Calculated properties

- a-Si$_3$N$_4$ surface bearing 4.3 NH$_2$ groups and 4.3 NH groups per nm², reaction N-H* + RuCp2 → N-Ru(C5H5)* + CpH (RuCp2 = bis(cyclopentadienyl)ruthenium), 1.16 nm² cell, gas at 10 Pa: transition-state theory on rev-vdW-DF2//r2SCAN+rVV10 (remark: this method missed its lab check on sticking probabilities; its edge-sharing tetrahedra may be unusually reactive; one patch of a glass that a learned potential made; the slab has a lower form) Arrhenius activation energy E$_a$ with the adsorbed state as initial state, T = 250 °C 2.28 eV, log10 of the surface reaction rate constant relative to the adsorbed state, k in s⁻¹, T = 250 °C -10.0, common logarithm of the rate coefficient for the reverse process (per second) at 250 °C 7.3, log10 of the reaction probability per impingement at T = 250 °C -20.9
- bare ruthenium(0001), reaction [C2H3O2]* + HfCl4 → Cl* + [C2H3O2]HfCl3* at a full inhibitor layer of acetic acid (bound by AcOH → C2H3O2* + ½ H2; 7.6 per nm²), less one molecule per cell,, 1.57 nm² cell, gas at 10 Pa: transition-state theory on optB88-vdW//r2SCAN+rVV10 (remark: not checked against measurements; a higher saddle may lie on the way; with estimated vibrations) Arrhenius activation energy E$_a$ with the adsorbed state as initial state, T = 250 °C 0.59 eV, log10 of the surface reaction rate constant relative to the adsorbed state, k in s⁻¹, T = 250 °C 7.4, common logarithm of the rate coefficient for the reverse process (per second) at 250 °C 2.6, log10 of the site-normalized forward reaction rate in s⁻¹ at 250 °C, treating the reaction as irreversible 3.6
- hydroxylated monoclinic ZrO$_2$($\bar{1}$11) with 4.5 bridging OH nm⁻², reaction C4H12NOSi* + H2 → C4H13NOSi + H* at a full inhibitor layer of bis(dimethylamino)dimethylsilane (bound by SiMe2(NMe2)2 + H* → SiC4H12N* + C2H7N; 2.3 per nm²), 1.33 nm² cell, gas at 10 Pa: transition-state theory on r2SCAN+rVV10 (remark: this method missed its lab check on layers' densities and losses; a higher saddle may lie on the way; with estimated vibrations) Arrhenius activation energy E$_a$ with the adsorbed state as initial state, T = 250 °C 1.69 eV, lg(A/s⁻¹) for the forward reaction of the adsorbed reactant, T = 250 °C 11.5, log10 of the surface reaction rate constant relative to the adsorbed state, k in s⁻¹, T = 250 °C -4.8, common logarithm of the rate coefficient for the reverse process (per second) at 250 °C 13.0, log10 of the reaction probability per impingement at T = 250 °C -22.1
- bare copper(111), reaction Ru(EtCp)2 → C14H17Ru* + H* (by C-H scission; Ru(EtCp)2 = bis(ethylcyclopentadienyl)ruthenium) at a full inhibitor layer of pyridine (bound by pyridine → C5H4N* + ½ H2; 4.7 per nm²), 1.48 nm² cell, gas at 10 Pa: transition-state theory on r2SCAN+rVV10 (remark: not checked against measurements; the inhibitors move aside, over an unknown barrier; with estimated vibrations) Arrhenius activation energy E$_a$ with the adsorbed state as initial state, T = 250 °C 2.36 eV, lg(A/s⁻¹) for the forward reaction of the adsorbed reactant, T = 250 °C 13.9, log10 of the surface reaction rate constant relative to the adsorbed state, k in s⁻¹, T = 250 °C -8.8, common logarithm of the rate coefficient for the reverse process (per second) at 250 °C 9.0, log10 of the reaction probability per impingement at T = 250 °C -22.2
- amorphous HfO2 with 6.7 OH per nm², reaction [C5HF6O2]* + HfCp(NMe2)3 → NMe2* + [C5HF6O2]Hf(C5H5)(NMe2)2* (HfCp(NMe2)3 = (cyclopentadienyl)tris(dimethylamido)hafnium) at a full inhibitor layer of hexafluoroacetylacetone (enol) (bound by Hhfac + OH* → C5HO2F6* + H2O; 2.5 per nm²), 1.19 nm² cell, gas at 10 Pa: transition-state theory on rev-vdW-DF2//r2SCAN+rVV10 (remark: not checked against measurements; from a constrained structure, not a true saddle; one patch of a glass that a learned potential made; with estimated vibrations) Arrhenius activation energy E$_a$ with the adsorbed state as initial state, T = 250 °C 4.37 eV, log10 of the surface reaction rate constant relative to the adsorbed state, k in s⁻¹, T = 250 °C -34.0, log10 of the reaction probability per impingement at T = 250 °C -48.3
- amorphous TiO2 with 4.1 OH per nm², reaction [C4H9S]* + Ru(EtCp)2 → EtCp* + [C4H9S]Ru(EtCp) (Ru(EtCp)2 = bis(ethylcyclopentadienyl)ruthenium) at a full inhibitor layer of butanethiol (bound by BuSH + OH* → C4H9S* + H2O; 2.7 per nm²), less one molecule per cell,, 1.46 nm² cell, gas at 10 Pa: transition-state theory on HSE06-D3(BJ)//r2SCAN+rVV10 (remark: not checked against measurements; a higher saddle may lie on the way; from a constrained structure, not a true saddle; one patch of a glass that a learned potential made; the constraint may raise the top; the products lie above the transition state; with estimated vibrations) Arrhenius activation energy E$_a$ with the adsorbed state as initial state, T = 250 °C 2.28 eV, log10 of the surface reaction rate constant relative to the adsorbed state, k in s⁻¹, T = 250 °C -9.2, log10 of the reaction probability per impingement at T = 250 °C -19.4
- bare molybdenum(110), reaction C4H4N* + H2 → pyrrole + H* at a full inhibitor layer of pyrrole (bound by pyrrole → C4H4N* + ½ H2; 4.6 per nm²), 1.54 nm² cell, gas at 10 Pa: transition-state theory on r2SCAN+rVV10 (remark: this method missed its lab check on layers' densities and losses; a higher saddle may lie on the way) Arrhenius activation energy E$_a$ with the adsorbed state as initial state, T = 250 °C 0.63 eV, lg(A/s⁻¹) for the forward reaction of the adsorbed reactant, T = 250 °C 10.9, log10 of the surface reaction rate constant relative to the adsorbed state, k in s⁻¹, T = 250 °C 4.9, common logarithm of the rate coefficient for the reverse process (per second) at 250 °C 4.5, log10 of the reaction probability per impingement at T = 250 °C -8.0
- bare tungsten(110), reaction Hf(NMe2)4 → C8H23HfN4* + H* (by C-H scission; Hf(NMe2)4 = tetrakis(dimethylamido)hafnium) at a full inhibitor layer of methanethiol (bound by MeSH → CH3S* + ½ H2; 8.1 per nm²), 1.48 nm² cell, gas at 10 Pa: transition-state theory on rev-vdW-DF2//r2SCAN+rVV10 (remark: not checked against measurements; with estimated vibrations) Arrhenius activation energy E$_a$ with the adsorbed state as initial state, T = 250 °C 3.32 eV, log10 of the surface reaction rate constant relative to the adsorbed state, k in s⁻¹, T = 250 °C -23.5, log10 of the reaction probability per impingement at T = 250 °C -37.5
- methylated amorphous SiO$_2$ as a model for SiOCH, with 2.8 Si–CH$_3$ nm⁻² and 1.4 OH nm⁻², reaction O-H* + TiI4 → O-TiI3* + HI, 1.45 nm² cell, gas at 10 Pa: transition-state theory on r2SCAN+rVV10 (remark: this method missed its lab check on sticking probabilities; one patch of a glass that a learned potential made; the slab may have a lower form) Arrhenius activation energy E$_a$ with the adsorbed state as initial state, T = 250 °C 0.34 eV, lg(A/s⁻¹) for the forward reaction of the adsorbed reactant, T = 250 °C 12.3, log10 of the surface reaction rate constant relative to the adsorbed state, k in s⁻¹, T = 250 °C 9.1, common logarithm of the rate coefficient for the reverse process (per second) at 250 °C 6.7, log10 of the reaction probability per impingement at T = 250 °C -3.6
- 2×1 reconstruction of the Si$_{0.5}$Ge$_{0.5}$ (100) surface terminated with one hydrogen per dimerized atom, reaction Ge-H* + Ru(tmm)(CO)3 → Ge-Ru(CO)3(tmm·H)* (Ru(tmm)(CO)3 = tricarbonyl(trimethylenemethane)ruthenium), 1.22 nm² cell, gas at 10 Pa: transition-state theory on rev-vdW-DF2//r2SCAN+rVV10 (remark: this method missed its lab check on sticking probabilities; from a constrained structure, not a true saddle; one random arrangement of the alloy; with estimated vibrations) Arrhenius activation energy E$_a$ with the adsorbed state as initial state, T = 250 °C 1.36 eV, log10 of the surface reaction rate constant relative to the adsorbed state, k in s⁻¹, T = 250 °C -0.9, common logarithm of the rate coefficient for the reverse process (per second) at 250 °C -5.1, log10 of the reaction probability per impingement at T = 250 °C -15.0
- a-Al$_2$O$_3$ (7.2 OH/nm²), reaction O-H* + MoOF4 → O-MoOF3* + HF at a full inhibitor layer of (dimethylamino)trimethylsilane (bound by SiMe3(NMe2) + H* → SiC3H9* + C2H7N; 2.7 per nm²), less one molecule per cell,, 1.11 nm² cell, gas at 10 Pa: transition-state theory on r2SCAN+rVV10 (remark: not checked against measurements; one patch of a glass that a learned potential made; the slab has a lower form; with estimated vibrations) Arrhenius activation energy E$_a$ with the adsorbed state as initial state, T = 400 °C 0.73 eV, lg(A/s⁻¹) for the forward reaction of the adsorbed reactant, T = 400 °C 13.2, log10 of the surface reaction rate constant relative to the adsorbed state, k in s⁻¹, T = 400 °C 7.8, common logarithm of the rate coefficient for the reverse process (per second) at 400 °C 3.3, E$_a$ for desorption of the gaseous product (Arrhenius, 400 °C) 0.97 eV, lg(A/s⁻¹), desorption of the gaseous product, T = 400 °C 14.2
- amorphous MoO$_3$ with 4.1 OH/nm² (model of the native oxide on Mo), reaction MoOCl4 → MoOCl3* + Cl*, 1.46 nm² cell, gas at 10 Pa: transition-state theory on r2SCAN+rVV10 (remark: this method missed its lab check on sticking probabilities; from a constrained structure, not a true saddle; one patch of a glass that a learned potential made; with estimated vibrations) Arrhenius activation energy E$_a$ with the adsorbed state as initial state, T = 250 °C 0.68 eV, lg(A/s⁻¹) for the forward reaction of the adsorbed reactant, T = 250 °C 12.5, log10 of the surface reaction rate constant relative to the adsorbed state, k in s⁻¹, T = 250 °C 5.9, common logarithm of the rate coefficient for the reverse process (per second) at 250 °C 5.9, log10 of the site-normalized forward reaction rate in s⁻¹ at 250 °C, treating the reaction as irreversible 1.1
- bare cubic TaN(100), distorted, reaction Ru(dmpd)2 → C14H21Ru* + H* (by C-H scission, on the surface's metal atoms; Ru(dmpd)2 = bis(2,4-dimethylpentadienyl)ruthenium), 1.54 nm² cell, gas at 10 Pa: transition-state theory on optB88-vdW//r2SCAN+rVV10 (remark: r2SCAN+rVV10 missed its lab check on sticking probabilities; includes a rearrangement of the surface; its electronic state is in doubt; other bonds change too; the adsorbed molecule has a nearly broken bond; the ideal slab's distortion is peculiar to this cell) Arrhenius activation energy E$_a$ with the adsorbed state as initial state, T = 250 °C 0.20 eV, log10 of the surface reaction rate constant relative to the adsorbed state, k in s⁻¹, T = 250 °C 11.3
- bare cobalt(0001), reaction Ru(tmm)(CO)3 → C7H5O3Ru* + H* (by C-H scission; Ru(tmm)(CO)3 = tricarbonyl(trimethylenemethane)ruthenium) at a full inhibitor layer of ethanol (bound by EtOH → C2H5O* + ½ H2; 5.4 per nm²), 1.47 nm² cell, gas at 10 Pa: transition-state theory on rev-vdW-DF2//r2SCAN+rVV10 (remark: not checked against measurements; an unconfirmed saddle; the inhibitors move aside, over an unknown barrier; with estimated vibrations) Arrhenius activation energy E$_a$ with the adsorbed state as initial state, T = 250 °C 1.37 eV, log10 of the surface reaction rate constant relative to the adsorbed state, k in s⁻¹, T = 250 °C -1.0, common logarithm of the rate coefficient for the reverse process (per second) at 250 °C 11.3, log10 of the reaction probability per impingement at T = 250 °C -16.8
- bare Si(100), with buckled dimers (p(2×2)), reaction SiHCl3 → SiHCl2* + Cl*, 1.18 nm² cell, gas at 10 Pa: transition-state theory on HSE06-D3(BJ)//r2SCAN+rVV10 (remark: r2SCAN+rVV10 missed its lab check on sticking probabilities; a lower path may exist) Arrhenius activation energy E$_a$ with the adsorbed state as initial state, T = 250 °C 0.16 eV, log10 of the surface reaction rate constant relative to the adsorbed state, k in s⁻¹, T = 250 °C 10.2, common logarithm of the rate coefficient for the reverse process (per second) at 250 °C -8.9, log10 of the reaction probability per impingement at T = 250 °C -0.8
- Cu$_2$O(100) model of the Cu native oxide, with 5.6 bridging OH sites per nm², reaction Mo(CO)6 → Mo(CO)5* + CO, 1.43 nm² cell, gas at 10 Pa: transition-state theory on rev-vdW-DF2//r2SCAN+rVV10 (remark: this method missed its lab check on sticking probabilities) Arrhenius activation energy E$_a$ with the adsorbed state as initial state, T = 250 °C 1.06 eV, log10 of the surface reaction rate constant relative to the adsorbed state, k in s⁻¹, T = 250 °C 1.8, common logarithm of the rate coefficient for the reverse process (per second) at 250 °C 8.5, log10 of the reaction probability per impingement at T = 250 °C -12.2